{"formula": "SrCaPd4In2", "sg": "P-6m2", "case": "neutral In vacancy, 32-atom cell, from the pure elements", "xc": "PBEsol", "defect formation enthalpy ΔH_f [eV]": 2.46}
{"formula": "zirconium lead arsenide (Zr5Pb3As)", "sg": "P63/mcm", "case": "neutral V_Pb, vs. pure elements, 36 atoms/cell", "xc": "PBEsol", "defect formation enthalpy ΔH_f [eV]": 3.50}
{"formula": "Mg5Pt6Ni", "sg": "Immm", "case": "neutral Ni-on-Mg antisite (site 1 of 3), 36-atom cell, from the pure elements", "xc": "r2SCAN", "remark": "doubtful: the cells may be in different spin or electronic states, so their differences needn't come from the stated change", "defect formation enthalpy ΔH_f [eV]": 1.42}
{"formula": "yttrium palladium boride (Y2Pd6B)", "sg": "P4/mmm", "case": "neutral V_Pd (14-fold site), vs. pure elements, 36 atoms/cell", "xc": "HSE06", "remark": "doubtful: it includes the strain energy of another functional's geometry", "defect formation enthalpy ΔH_f [eV]": 1.31}
{"formula": "CrCo2Ga", "sg": "P4/mmm", "case": "neutral Co vacancy, 32-atom cell, from the pure elements", "xc": "HSE06", "remark": "doubtful: it includes the strain energy of another functional's geometry", "defect formation enthalpy ΔH_f [eV]": 1.14}
{"formula": "GaAlBi2", "sg": "R3m", "case": "neutral Ga vacancy, 28-atom cell, from the pure elements", "xc": "WC", "remark": "doubtful: it includes the strain energy of another functional's geometry", "defect formation enthalpy ΔH_f [eV]": 1.25}
{"formula": "Fe3Co4Pt", "sg": "I4/mmm", "case": "neutral Fe-on-Co antisite, 32-atom cell, from the pure elements", "xc": "vdW-DF2", "remark": "doubtful: it includes the strain energy of another functional's geometry", "defect formation enthalpy ΔH_f [eV]": 0.14}
{"formula": "LaYNi4Ga2", "sg": "P-6m2", "case": "neutral La-on-Ni antisite (next to 3 Ga, 1 La, 3 Ni and 3 Y), 32-atom cell, from the pure elements", "xc": "SevenNet-l3i5 (machine-learned potential)", "defect formation enthalpy ΔH_f [eV]": 1.93}